1. SnCl4 adsorbed on α-cristobalite SiO2(101) with 2.4 OSiMe3 and 2.4 OH per nm², coverage 0.61 per nm², intact: r2SCAN+rVV10 (remark: not checked against measurements; distant slab atoms move, so it may depend on the cell's size; one of several forms of this termination) adsorption energy E_ads (negative = exothermic) -0.61 eV
2. SiMe3(OMe) adsorbed on Ru(0001), with a quarter layer of O in hcp hollows (2×2), undissociated, 0.99 molecules/nm²: vdW-DF2 (remark: not checked against measurements) adsorption energy E_ads (negative = exothermic) -0.59 eV
3. C6H6 adsorbed on the Mo (111) facet: RPBE//rev-vdW-DF2 (remark: the same calculation in rev-vdW-DF2 missed its lab check) E_ads (negative if bound) -0.43 eV, E_f (vs. CH4(g), H2(g)) 6.57 eV
4. HF at the β-Si3N4(0001) surface with Cl and NH densities of 6.0 and 6.0 per nm², undissociated, 0.67 molecules/nm²: RPA+rSE@PBEsol//r2SCAN+rVV10 (remark: not checked against measurements; at best metastable, as a reacted form is lower in r2SCAN+rVV10) adsorption energy E_ads (negative = exothermic) -0.17 eV
5. C2H6 on the fully Si–CH3 terminated Si(111) surface, undissociated, 0.87 molecules/nm²: ωB97M-V//r2SCAN+rVV10 (remark: not checked against measurements) adsorption energy E_ads (negative = exothermic) -0.18 eV
6. ZnEt2 adsorbed on amorphous HfO2 with 6.7 OH per nm², undissociated, 0.84 molecules/nm²: RPBE-D3//r2SCAN+rVV10 (remark: not checked against measurements; one small patch, and a learned potential made the glass) adsorption energy E_ads (negative = exothermic) -0.91 eV
7. SiH4 on fluorinated α-Al2O3(1-102), terminal F density 8.2 nm⁻², bridging F density 8.2 nm⁻², undissociated, 0.82 molecules/nm²: RPBE-D3//r2SCAN+rVV10 (remark: not checked against measurements; the surface is metastable, as it has a lower form) adsorption energy E_ads (negative = exothermic) -0.18 eV
8. NO adsorbed at the Ru/Si-terminated (110) face of CsCl-type RuSi: r2SCAN+rVV10//rev-vdW-DF2 (remark: the same calculation in rev-vdW-DF2 missed its lab check) E_ads (negative if bound) -1.92 eV, formation energy relative to NH3(g), H2O(g) and H2(g) 2.54 eV
9. Cl2 over chlorinated rutile TiO2(110) bearing Cl at 2.6 nm⁻² in terminal and 2.6 nm⁻² in bridging sites, undissociated, 0.87 molecules/nm²: r2SCAN+rVV10 (remark: not checked against measurements; depends on the slab's thickness) adsorption energy E_ads (negative = exothermic) -0.86 eV